{"formula": "an adlayer of NbCp on Si-terminated NbSi2(10-12)", "case": "2.05 nm² cell", "xc": "rev-vdW-DF2", "work function at a coverage of 0.5 per nm² [eV]": 4.51, "mean Bader partial charge summed over each adsorbate, at 0.5 adsorbates per square nanometer [e]": 0.71, "work function at a coverage of 1.0 per nm² [eV]": 4.17, "mean Bader partial charge summed over each adsorbate, at 1.0 adsorbates per square nanometer [e]": 0.68, "work function at a coverage of 1.5 per nm² [eV]": 4.07, "mean Bader partial charge summed over each adsorbate, at 1.5 adsorbates per square nanometer [e]": 0.63}
{"formula": "hexagonal osmium (Os)", "sg": "P63/mmc", "case": "unsupported Ø 1.16 nm nanowire with [10-10] axial orientation, made, 36 atoms per repeat", "xc": "RPBE on rescaled r2SCAN geometries", "remark": "this method missed its lab check on elements' work functions", "work function [eV]": 4.64}
{"formula": "an adlayer of tmm on Al/Ru-terminated RuAl(110)", "case": "1.01 nm² cell, tmm: trimethylenemethane", "xc": "rev-vdW-DF2", "work function at a coverage of 1.0 per nm² [eV]": 4.41, "mean Bader partial charge summed over each adsorbate, at 1.0 adsorbates per square nanometer [e]": -0.57, "work function at a coverage of 2.0 per nm² [eV]": 4.18, "mean Bader partial charge summed over each adsorbate, at 2.0 adsorbates per square nanometer [e]": -0.60, "work function at a coverage of 3.0 per nm² [eV]": 4.03, "mean Bader partial charge summed over each adsorbate, at 3.0 adsorbates per square nanometer [e]": -0.79}
{"formula": "clean TiN(100) surface", "case": "inhibitor layer of ethanethiol (bound by EtSH → C2H5S* + ½ H2), 1.78 nm² cell, 0.6 molecules per nm²", "xc": "r2SCAN+rVV10", "work function [eV]": 3.07}
{"formula": "an adlayer of HCOO on Ru(0001)", "case": "1.02 nm² cell", "xc": "rev-vdW-DF2", "work function at a coverage of 1.0 per nm² [eV]": 4.96, "mean Bader partial charge summed over each adsorbate, at 1.0 adsorbates per square nanometer [e]": -0.59, "work function at a coverage of 4.9 per nm² [eV]": 4.06, "mean Bader partial charge summed over each adsorbate, at 4.9 adsorbates per square nanometer [e]": -0.56, "work function at a coverage of 5.9 per nm² [eV]": 3.91, "mean Bader partial charge summed over each adsorbate, at 5.9 adsorbates per square nanometer [e]": -0.55}
{"formula": "tetragonal dimolybdenum nitride (Mo2N)", "sg": "I41/amd", "case": "unsupported Ø 0.8 nm nanowire with [100] axial orientation, made, 18 atoms per repeat, as Mo12N6", "xc": "RPBE on rescaled r2SCAN geometries", "remark": "this method missed its lab check on elements' work functions; partly reconstructed from the ideal cut", "work function [eV]": 3.78}
{"formula": "cubic gold (Au)", "sg": "Fm-3m", "case": "suspended (100)-oriented film, 0.41 nm in thickness,, 2 atomic layers", "xc": "RPBE on rescaled r2SCAN geometries", "remark": "this method missed its lab check on elements' work functions", "work function [eV]": 5.13}
{"formula": "atomic H adlayer on Si-terminated Mo3Si(110)", "case": "1.35 nm² cell", "xc": "rev-vdW-DF2", "remark": "the surface itself rearranges; at best metastable in rev-vdW-DF2", "work function at a coverage of 23.6 per nm² [eV]": 4.72, "mean Bader partial charge summed over each adsorbate, at 23.6 adsorbates per square nanometer [e]": -0.45}
{"formula": "an adlayer of BH on Mo(110)", "case": "1.12 nm² cell", "xc": "rev-vdW-DF2", "work function at a coverage of 0.9 per nm² [eV]": 4.89, "mean Bader partial charge summed over each adsorbate, at 0.9 adsorbates per square nanometer [e]": -0.70, "work function at a coverage of 5.3 per nm² [eV]": 5.28, "mean Bader partial charge summed over each adsorbate, at 5.3 adsorbates per square nanometer [e]": -0.33, "work function at a coverage of 8.0 per nm² [eV]": 5.41, "mean Bader partial charge summed over each adsorbate, at 8.0 adsorbates per square nanometer [e]": -0.39}
{"formula": "cubic tantalum metal (Ta)", "sg": "Im-3m", "case": "suspended (110)-oriented film, 2.34 nm in thickness,, 10 atomic layers", "xc": "PBEsol on rescaled r2SCAN geometries", "remark": "this method missed its lab check on elements' work functions", "work function [eV]": 4.83}
{"formula": "initially unpassivated aluminum (110) surface with iodine adsorbed to an areal density of 13.3 atoms/nm²", "case": "0.90 nm² cell", "xc": "RPBE//r2SCAN+rVV10", "remark": "a rebuilt layer, which a real surface needn't reach; r2SCAN+rVV10 missed its lab check on level shifts", "work function [eV]": 3.86, "work function change upon surface modification [eV]": -0.17}
{"formula": "pseudomorphic W on monolayer WSe2", "case": "3 monolayers", "xc": "r2SCAN+rVV10", "work function [eV]": 4.28, "shortest adlayer–Se(substrate) interatomic distance, first adlayer [angstrom]": 2.58, "first-layer Bader charge per atom [e]": 0.16, "top-layer spin magnetic moment per atom (Hirshfeld, absolute value) [Bohr magnetons]": 0.00, "d-band center of the top layer relative to the Fermi level [eV]": 0.31}
{"formula": "CH3O* adlayer on HfSi(210) (Si termination, b < c < a)", "case": "1.07 nm² cell", "xc": "rev-vdW-DF2", "work function at a coverage of 0.9 per nm² [eV]": 4.18, "mean Bader partial charge summed over each adsorbate, at 0.9 adsorbates per square nanometer [e]": -0.57, "work function at a coverage of 1.9 per nm² [eV]": 3.99, "mean Bader partial charge summed over each adsorbate, at 1.9 adsorbates per square nanometer [e]": -0.58, "work function at a coverage of 3.7 per nm² [eV]": 3.84, "mean Bader partial charge summed over each adsorbate, at 3.7 adsorbates per square nanometer [e]": -0.59}
{"formula": "initially bare Pd(111), after adsorbing 1.3 H per nm²", "case": "0.79 nm² cell", "xc": "rev-vdW-DF2//r2SCAN+rVV10", "remark": "its electronic state is in doubt; r2SCAN+rVV10 missed its lab check on level shifts; r2SCAN+rVV10's magnetism here may be an artefact", "work function [eV]": 5.52, "work function change upon surface modification [eV]": 0.02}
{"formula": "overlayer of NH on Si-terminated C49-TiSi2(021) (a < c < b setting)", "case": "1.36 nm² cell", "xc": "rev-vdW-DF2", "remark": "the surface itself rearranges; lies above a mixture of thinner and denser layers in rev-vdW-DF2", "work function at a coverage of 9.6 per nm² [eV]": 3.37, "mean Bader partial charge summed over each adsorbate, at 9.6 adsorbates per square nanometer [e]": -1.41, "work function at a coverage of 11.1 per nm² [eV]": 3.17, "mean Bader partial charge summed over each adsorbate, at 11.1 adsorbates per square nanometer [e]": -1.43}
{"formula": "cubic IrAl", "sg": "Pm-3m", "case": "suspended (110)-oriented film, 1.06 nm in thickness,, 5 atomic layers, with 7.9 H atoms/nm² adsorbed in an ordered layer on the top face", "xc": "r²SCAN", "remark": "this method missed its lab check on elements' work functions", "average work function of the top and bottom surfaces [eV]": 5.12}
{"formula": "initially unpassivated copper (111) surface with fluorine adsorbed to an areal density of 6.1 atoms/nm²", "case": "0.66 nm² cell", "xc": "RPBE//r2SCAN+rVV10", "remark": "r2SCAN+rVV10 missed its lab check on level shifts", "work function [eV]": 5.59, "work function change upon surface modification [eV]": 0.93}
{"formula": "pseudomorphic Ru on Ag(110)", "case": "2 monolayers", "xc": "r2SCAN+rVV10", "remark": "the program warned about an electronic state", "work function [eV]": 4.86, "shortest adlayer–Ag(substrate) interatomic distance, first adlayer [angstrom]": 2.98, "first-layer Bader charge per atom [e]": -0.02, "top-layer spin magnetic moment per atom (Hirshfeld, absolute value) [Bohr magnetons]": 0.92, "d-band center of the top layer relative to the Fermi level [eV]": -1.29}
{"formula": "one Bi adatom on free-standing graphene containing a V3 triple vacancy", "case": "where it lands, in a periodic sheet of 69 atoms", "xc": "r2SCAN+rVV10", "electron work function at the surface on the atom's side [eV]": 4.34}
{"formula": "CN adlayer on the Si-terminated PtSi(011) surface (axes b < a < c)", "case": "1.58 nm² cell", "xc": "rev-vdW-DF2", "work function at a coverage of 10.1 per nm² [eV]": 8.22, "mean Bader partial charge summed over each adsorbate, at 10.1 adsorbates per square nanometer [e]": -0.69}
{"formula": "an adlayer of AlF on Al-terminated Al3Ti(110)", "case": "1.4 nm² cell", "xc": "rev-vdW-DF2", "work function at a coverage of 0.7 per nm² [eV]": 4.59, "mean Bader partial charge summed over each adsorbate, at 0.7 adsorbates per square nanometer [e]": -0.21, "work function at a coverage of 2.1 per nm² [eV]": 4.92, "mean Bader partial charge summed over each adsorbate, at 2.1 adsorbates per square nanometer [e]": -0.11, "work function at a coverage of 6.4 per nm² [eV]": 5.23, "mean Bader partial charge summed over each adsorbate, at 6.4 adsorbates per square nanometer [e]": -0.14}
{"formula": "SiCl(ads) layer on NiSi(010) (Ni/Si-term., b < a < c)", "case": "1.16 nm² cell", "xc": "rev-vdW-DF2", "remark": "lies above a mixture of thinner and denser layers in rev-vdW-DF2", "work function at a coverage of 3.5 per nm² [eV]": 5.44, "mean Bader partial charge summed over each adsorbate, at 3.5 adsorbates per square nanometer [e]": 0.13, "work function at a coverage of 5.2 per nm² [eV]": 5.55, "mean Bader partial charge summed over each adsorbate, at 5.2 adsorbates per square nanometer [e]": 0.14}
{"formula": "pseudomorphic Hf film on Mg(0001)", "case": "1 monolayer", "xc": "r2SCAN+rVV10", "work function [eV]": 4.44, "shortest adlayer–Mg(substrate) interatomic distance, first adlayer [angstrom]": 3.14, "top-layer spin magnetic moment per atom (Hirshfeld, absolute value) [Bohr magnetons]": 0.88, "d-band center of the top layer relative to the Fermi level [eV]": 1.44}
{"formula": "pseudomorphic Re film on monolayer MoS2", "case": "3 monolayers", "xc": "r2SCAN+rVV10", "work function [eV]": 4.54, "shortest adlayer–S(substrate) interatomic distance, first adlayer [angstrom]": 2.36, "first-layer Bader charge per atom [e]": 0.04, "top-layer spin magnetic moment per atom (Hirshfeld, absolute value) [Bohr magnetons]": 0.00, "d-band center of the top layer relative to the Fermi level [eV]": -0.69}